Relaxed structures from a DFT study of Pd on Ti's site in SrTiO3 (I4/mcm)

They can include metastable forms and reference structures, such as a clean host or a free molecule. Learned potentials proposed many of the starting structures, and made any amorphous part.

A periodic cell (O78PdSr26Ti25, charge -2, net moment 2 μB), relaxed in HSE06:
130
Lattice="11.0356 -5.5178 0 8.2767 8.2767 3.913 -2.7588 2.759 11.7386" pbc="T T T"
Pd 0.004 -0.002 0.003
Sr 11.083 -2.755 1.946
Sr 2.783 -0.007 1.941
Sr 8.309 0.001 1.949
Sr 5.557 2.755 1.94
O 8.208 -2.621 1.977
O 5.467 -0.093 1.988
O 11 -0.096 1.976
O 2.796 2.916 1.999
O 17.675 1.413 3.817
O 12.274 1.464 3.845
O 9.603 6.616 3.824
O 9.541 -4.222 3.852
Ti 8.33 -2.765 3.908
Ti 5.567 0.012 3.887
Ti 11.077 0.021 3.876
O 15.002 1.235 3.869
O 4.003 1.287 3.864
O 9.514 1.251 3.878
O 1.273 1.457 3.863
O 6.772 1.45 3.865
Ti 2.809 2.765 3.874
Ti 8.331 2.775 3.872
Ti 13.833 2.787 3.871
Ti 5.524 5.528 3.858
Ti 11.06 5.544 3.861
O 4.186 -1.475 4.014
O 9.71 -1.48 3.992
O 6.929 -1.29 4.011
O 12.46 -1.3 3.99
O 9.761 3.962 4.015
O 15.253 4.022 3.99
O 6.969 4.205 3.999
O 12.523 4.197 4.028
O 4.19 4.016 4.076
O 8.238 -2.873 5.838
Sr 8.303 -0.007 5.844
Sr 13.818 -0.001 5.844
Sr 11.09 2.756 5.849
Sr 16.601 2.767 5.835
Sr 8.312 5.515 5.826
Sr 13.83 5.531 5.849
Sr 11.058 -2.751 5.855
Sr 2.798 0.009 5.856
O 5.461 0.131 5.887
O 11.042 0.109 5.879
O 13.784 2.632 5.893
O 2.7 2.655 5.913
O 8.238 2.661 5.902
Sr 5.559 2.762 5.855
O 5.516 5.616 5.923
O 11.028 5.601 5.915
O 8.251 8.081 6.034
O 6.772 -1.431 7.701
O 9.572 -1.286 7.688
O 15.061 4.204 7.746
Ti 8.314 -2.774 7.829
Ti 5.565 -0.005 7.794
Ti 11.068 -0.017 7.783
Ti 2.805 2.762 7.787
Ti 8.324 2.762 7.782
Ti 13.84 2.757 7.779
O 12.315 4.048 7.78
O 1.266 4.066 7.79
O 6.789 4.059 7.797
O 4.024 4.211 7.779
O 9.546 4.207 7.777
Ti 5.57 5.53 7.789
Ti 11.089 5.525 7.79
Ti 8.33 8.271 7.816
O 1.426 1.302 7.949
O 6.94 1.305 7.916
O 12.465 1.302 7.905
O 4.173 1.472 7.911
O 9.698 1.459 7.903
O 15.227 1.452 7.924
O 6.934 6.8 8.004
O 9.727 6.954 7.989
O 8.253 -2.571 9.629
Sr 11.068 2.741 9.742
Sr 5.54 2.761 9.748
O 5.484 -0.08 9.786
O 11.006 -0.08 9.785
Sr 2.79 0.003 9.759
Sr 8.302 -0.009 9.764
Sr -0.006 2.766 9.776
O 2.736 2.874 9.816
O 8.264 2.854 9.809
O 13.787 2.86 9.798
O 5.464 5.399 9.829
O 11.039 5.379 9.818
Sr 2.778 5.522 9.75
Sr 8.321 5.505 9.766
Sr 13.836 5.5 9.753
Sr 5.542 8.283 9.772
O 8.258 8.396 9.836
O 12.313 1.521 11.648
Ti 5.565 0.031 11.728
Ti 11.071 -0.033 11.704
O 3.986 1.302 11.683
O 9.536 1.317 11.699
O 1.261 1.479 11.689
O 6.745 1.546 11.679
Ti 13.81 2.727 11.694
Ti 2.807 2.771 11.7
Ti 8.316 2.753 11.698
Ti 5.57 5.511 11.694
Ti 11.09 5.51 11.692
O 4.03 6.816 11.7
O 9.56 6.815 11.658
O 6.78 6.987 11.695
O 12.301 6.984 11.69
Ti 8.33 8.276 11.709
O 9.717 4.062 11.832
O 15.229 4.057 11.813
O 12.492 4.246 11.844
O 1.516 4.289 11.812
O 6.982 4.265 11.821
O 6.962 9.734 11.822
O 9.89 -1.39 11.886
O 6.928 -1.126 11.86
O 4.23 4.032 11.856
O 13.733 2.604 13.71
Sr 11.057 2.768 13.654
Sr 8.317 5.521 13.663
Sr 13.84 5.538 13.662
O 5.505 5.611 13.731
O 11.018 5.612 13.719
O 8.309 8.117 13.709
Sr 5.526 8.281 13.667

A periodic cell (O78PdSr26Ti25, charge -1, net moment 1 μB), relaxed in HSE06:
130
Lattice="11.0356 -5.5178 0 8.2767 8.2767 3.913 -2.7588 2.759 11.7386" pbc="T T T"
Sr 11.079 -2.757 1.932
Sr 2.787 -0.004 1.943
Sr 8.319 -0.005 1.949
Sr 5.563 2.752 1.941
O 8.288 -2.685 2.001
O 5.454 -0.087 2.004
O 10.978 -0.083 2.001
O 2.841 2.9 2.02
O 1.277 1.448 3.847
O 6.646 6.904 3.838
O 9.555 -4.213 3.925
Ti 8.331 -2.765 3.898
Ti 5.571 0.003 3.881
Ti 11.084 0.01 3.882
O 4.026 1.296 3.922
O 9.535 1.289 3.92
O 15 1.265 3.912
O 6.79 1.433 3.873
O 12.279 1.465 3.87
Ti 2.814 2.761 3.879
Ti 8.331 2.764 3.881
Ti 13.844 2.758 3.883
Ti 5.532 5.493 3.873
Ti 11.073 5.542 3.883
O 9.577 6.764 3.903
Pd 8.277 8.277 3.934
O 4.175 -1.461 4.037
O 9.692 -1.46 4.031
O 6.93 -1.315 3.985
O 12.45 -1.307 3.983
O 9.706 4.038 4.039
O 15.232 4.038 4.024
O 6.93 4.182 3.992
O 12.464 4.224 3.987
O 4.165 4.036 4.108
Sr 8.308 5.519 5.844
O 8.213 -2.843 5.911
Sr 11.057 -2.754 5.863
Sr 2.799 -0.002 5.86
Sr 8.311 -0.014 5.857
Sr 13.817 -0.003 5.862
O 5.521 0.081 5.916
O 11.052 0.083 5.909
O 2.671 2.658 5.93
O 8.217 2.672 5.92
O 13.741 2.68 5.91
Sr 5.559 2.751 5.863
Sr 11.079 2.76 5.856
Sr 16.589 2.755 5.854
Sr 13.833 5.516 5.852
O 5.519 5.592 5.935
O 11.05 5.59 5.92
O 8.207 8.163 5.946
Ti 8.315 -2.774 7.833
O 6.797 -1.437 7.819
O 9.571 -1.302 7.757
Ti 5.571 0 7.8
Ti 11.078 -0.012 7.798
Ti 2.806 2.759 7.79
Ti 8.33 2.761 7.791
Ti 13.844 2.757 7.797
O 1.281 4.073 7.841
O 6.797 4.068 7.835
O 12.316 4.068 7.831
O 4.033 4.198 7.792
O 9.553 4.204 7.786
O 15.077 4.201 7.773
Ti 5.573 5.52 7.793
Ti 11.095 5.52 7.799
Ti 8.33 8.28 7.815
O 12.458 1.315 7.931
O 15.214 1.448 7.903
O 4.174 1.452 7.893
O 9.694 1.452 7.899
O 9.7 6.963 7.909
O 1.412 1.309 7.97
O 6.933 1.309 7.951
O 6.933 6.819 7.97
O 8.328 -2.652 9.761
O 5.456 -0.072 9.824
O 10.999 -0.06 9.81
Sr 2.792 0.005 9.777
Sr 8.313 -0.017 9.775
Sr -0.007 2.763 9.787
O 2.784 2.83 9.837
Sr 5.551 2.76 9.764
O 8.285 2.842 9.83
Sr 11.074 2.75 9.76
O 13.821 2.855 9.818
O 5.455 5.425 9.837
O 10.986 5.43 9.83
Sr 2.784 5.521 9.76
Sr 8.32 5.519 9.771
Sr 13.841 5.509 9.774
Sr 5.544 8.284 9.781
O 8.305 8.364 9.817
Ti 5.561 0.021 11.713
Ti 11.077 -0.016 11.705
O 9.579 1.346 11.744
O 1.282 1.459 11.698
O 6.795 1.467 11.699
O 12.342 1.5 11.659
Ti 13.821 2.728 11.711
Ti 2.81 2.782 11.705
Ti 8.333 2.767 11.705
Ti 5.576 5.52 11.702
Ti 11.094 5.52 11.708
O 4.049 6.827 11.74
O 9.563 6.837 11.729
O 6.802 6.968 11.693
O 12.314 6.972 11.704
Ti 8.334 8.281 11.721
O 6.957 -1.253 11.799
O 4.046 1.289 11.751
O 6.959 4.229 11.815
O 12.47 4.233 11.82
O 1.514 4.256 11.799
O 6.947 9.722 11.787
O 9.871 -1.353 11.919
O 4.221 4.038 11.872
O 9.698 4.081 11.858
O 15.219 4.072 11.871
O 13.695 2.616 13.73
Sr 11.06 2.763 13.662
Sr 8.316 5.53 13.679
Sr 13.839 5.522 13.683
O 5.53 5.601 13.745
O 11.035 5.603 13.739
O 8.227 8.178 13.731
Sr 5.543 8.296 13.695

A periodic cell (O78PdSr26Ti25), relaxed in HSE06:
130
Lattice="11.0356 -5.5178 0 8.2767 8.2767 3.913 -2.7588 2.759 11.7386" pbc="T T T"
Sr 11.061 -2.769 1.933
Sr 2.767 -0.003 1.93
Sr 8.306 0.008 1.939
Sr 5.545 2.756 1.935
O 8.255 -2.688 2.01
O 5.477 -0.086 2.007
O 10.992 -0.083 2.008
O 2.748 2.838 2.011
O 9.566 -4.192 3.91
Ti 8.328 -2.757 3.88
Ti 5.567 0.001 3.877
Ti 11.084 0.002 3.878
O 4.046 1.331 3.91
O 9.561 1.321 3.908
O 15.079 1.327 3.906
O 1.294 1.436 3.897
O 6.803 1.425 3.896
O 12.32 1.431 3.896
Ti 2.792 2.745 3.878
Ti 8.327 2.761 3.877
Ti 13.846 2.76 3.878
Ti 5.54 5.488 3.879
Ti 11.082 5.524 3.892
O 9.585 6.818 3.891
O 6.797 6.943 3.875
Pd 8.263 8.274 3.939
O 4.149 -1.438 4.019
O 9.672 -1.441 4.024
O 6.911 -1.328 4.009
O 12.437 -1.322 4.002
O 4.168 4.091 4.025
O 9.675 4.072 4.015
O 15.189 4.079 4.018
O 6.911 4.189 4.008
O 12.423 4.198 4
Sr 8.308 5.521 5.848
O 8.233 -2.839 5.93
Sr 11.062 -2.753 5.864
Sr 2.795 -0.001 5.862
Sr 8.31 -0.001 5.852
Sr 13.82 0.001 5.854
O 5.489 0.075 5.92
O 11.017 0.075 5.918
O 2.718 2.689 5.92
O 8.233 2.679 5.92
O 13.753 2.685 5.917
Sr 5.549 2.753 5.854
Sr 11.07 2.759 5.852
Sr 16.583 2.763 5.854
Sr 13.822 5.521 5.852
O 5.494 5.598 5.92
O 11.016 5.585 5.918
O 8.242 8.19 5.923
Ti 8.323 -2.751 7.803
O 6.803 -1.433 7.816
O 9.568 -1.33 7.795
Ti 5.567 0.006 7.794
Ti 11.083 0.001 7.794
Ti 2.804 2.766 7.792
Ti 8.328 2.759 7.791
Ti 13.843 2.761 7.792
O 1.288 4.085 7.829
O 6.803 4.087 7.822
O 12.324 4.086 7.822
O 4.045 4.188 7.813
O 9.562 4.187 7.81
O 15.083 4.186 7.815
Ti 5.567 5.519 7.792
Ti 11.088 5.519 7.799
Ti 8.322 8.273 7.842
O 1.389 1.32 7.921
O 6.908 1.322 7.933
O 12.43 1.323 7.924
O 4.147 1.432 7.913
O 9.669 1.432 7.917
O 15.189 1.434 7.916
O 6.914 6.843 7.93
O 9.673 6.952 7.918
O 8.27 -2.678 9.802
O 5.47 -0.076 9.829
O 10.998 -0.073 9.827
Sr 2.785 0.009 9.768
Sr 8.301 -0.022 9.784
Sr -0.019 2.765 9.798
O 2.74 2.823 9.835
Sr 5.544 2.768 9.763
O 8.252 2.834 9.834
Sr 11.066 2.758 9.764
O 13.764 2.827 9.833
O 5.474 5.44 9.833
O 10.997 5.433 9.832
Sr 2.783 5.527 9.763
Sr 8.309 5.517 9.773
Sr 13.829 5.52 9.767
Sr 5.546 8.284 9.773
O 8.26 8.349 9.805
Ti 5.533 0.035 11.701
Ti 11.063 0.01 11.702
O 4.068 1.311 11.736
O 9.57 1.327 11.738
O 1.305 1.416 11.722
O 6.805 1.433 11.723
O 12.315 1.413 11.716
Ti 2.786 2.787 11.703
Ti 8.317 2.768 11.704
Ti 13.842 2.763 11.708
Ti 5.564 5.53 11.704
Ti 11.084 5.522 11.707
O 4.041 6.836 11.734
O 9.564 6.844 11.719
O 6.805 6.946 11.714
O 12.323 6.941 11.723
Ti 8.326 8.285 11.735
O 9.71 -1.436 11.847
O 6.923 -1.308 11.824
O 4.161 4.068 11.844
O 9.668 4.081 11.847
O 15.182 4.072 11.839
O 1.415 4.185 11.828
O 6.916 4.194 11.832
O 12.426 4.184 11.836
O 6.915 9.699 11.808
O 13.743 2.666 13.744
Sr 11.059 2.76 13.673
Sr 8.309 5.52 13.679
Sr 13.837 5.524 13.686
O 5.492 5.593 13.745
O 11.007 5.597 13.744
O 8.245 8.188 13.726
Sr 5.545 8.304 13.697

A periodic cell (O78PdSr26Ti25, charge -1, net moment 1 μB), relaxed in HSE06:
130
Lattice="11.0356 -5.5178 0 8.2767 8.2767 3.913 -2.7588 2.759 11.7386" pbc="T T T"
Pd 0.005 0 0.024
Sr 11.084 -2.758 1.935
Sr 2.792 -0.005 1.946
Sr 5.568 2.751 1.943
O 8.293 -2.685 2.004
O 5.458 -0.09 2.007
O 10.982 -0.086 2.004
Sr 8.324 -0.006 1.952
O 2.847 2.902 2.023
O 1.283 1.445 3.848
O 6.653 6.901 3.839
O 9.561 -4.213 3.927
Ti 8.335 -2.765 3.901
Ti 5.575 0.002 3.884
Ti 11.088 0.009 3.885
O 4.032 1.296 3.924
O 9.541 1.29 3.922
O 15.006 1.266 3.915
O 6.796 1.431 3.875
O 12.284 1.463 3.872
Ti 2.818 2.761 3.881
Ti 8.335 2.764 3.884
Ti 13.849 2.758 3.885
Ti 5.537 5.492 3.876
Ti 11.077 5.541 3.886
O 9.583 6.766 3.905
O 4.178 -1.46 4.042
O 9.695 -1.459 4.035
O 6.933 -1.317 3.989
O 12.453 -1.309 3.987
O 9.709 4.039 4.044
O 15.235 4.038 4.029
O 6.933 4.179 3.996
O 12.467 4.222 3.991
O 4.168 4.037 4.113
Sr 8.313 5.518 5.846
O 8.217 -2.846 5.913
Sr 11.061 -2.755 5.866
Sr 2.804 -0.003 5.863
Sr 8.315 -0.015 5.859
Sr 13.821 -0.004 5.864
O 5.525 0.082 5.919
O 11.057 0.084 5.912
O 2.674 2.655 5.933
O 8.221 2.67 5.923
O 13.745 2.677 5.913
Sr 5.563 2.75 5.866
Sr 11.083 2.759 5.858
Sr 16.593 2.755 5.857
Sr 13.838 5.516 5.855
O 5.524 5.593 5.938
O 11.054 5.592 5.923
O 8.211 8.16 5.949
Ti 8.319 -2.774 7.836
O 6.802 -1.437 7.821
O 9.576 -1.304 7.758
Ti 5.575 0 7.803
Ti 11.082 -0.012 7.801
Ti 2.811 2.758 7.793
Ti 8.334 2.76 7.794
Ti 13.848 2.756 7.799
O 1.287 4.073 7.844
O 6.802 4.068 7.838
O 12.322 4.068 7.833
O 4.038 4.196 7.793
O 9.558 4.202 7.787
O 15.082 4.199 7.775
Ti 5.577 5.52 7.796
Ti 11.099 5.52 7.801
Ti 8.335 8.279 7.818
O 12.461 1.315 7.936
O 4.177 1.449 7.897
O 15.217 1.446 7.907
O 9.697 1.45 7.903
O 9.704 6.961 7.914
O 1.415 1.309 7.975
O 6.936 1.31 7.955
O 6.936 6.82 7.975
O 8.333 -2.65 9.764
O 5.461 -0.075 9.828
O 11.002 -0.063 9.813
Sr 2.797 0.004 9.779
Sr 8.317 -0.017 9.778
Sr 11.078 2.749 9.763
Sr -0.003 2.762 9.789
O 2.789 2.831 9.841
Sr 5.555 2.759 9.767
O 8.29 2.843 9.833
O 13.826 2.856 9.822
O 5.458 5.422 9.84
O 10.991 5.427 9.833
Sr 2.789 5.521 9.763
Sr 8.324 5.518 9.774
Sr 13.846 5.508 9.776
Sr 5.549 8.284 9.783
O 8.31 8.366 9.82
Ti 5.566 0.02 11.716
Ti 11.081 -0.016 11.708
O 9.586 1.347 11.747
O 1.288 1.457 11.699
O 6.801 1.465 11.701
O 12.348 1.498 11.66
Ti 13.825 2.728 11.714
Ti 2.814 2.782 11.708
Ti 8.337 2.766 11.708
Ti 5.58 5.519 11.705
Ti 11.098 5.519 11.71
O 4.055 6.827 11.742
O 9.569 6.837 11.731
O 6.808 6.965 11.695
O 12.32 6.97 11.706
Ti 8.338 8.281 11.723
O 6.96 -1.256 11.803
O 4.052 1.29 11.753
O 6.962 4.227 11.819
O 12.473 4.231 11.825
O 1.517 4.254 11.803
O 6.951 9.719 11.791
O 9.874 -1.352 11.925
O 4.224 4.038 11.877
O 9.701 4.082 11.863
O 15.223 4.072 11.876
O 13.699 2.613 13.733
Sr 11.065 2.762 13.664
Sr 8.32 5.529 13.681
Sr 13.844 5.522 13.685
O 5.535 5.602 13.748
O 11.04 5.604 13.742
O 8.231 8.175 13.734
Sr 5.548 8.295 13.698
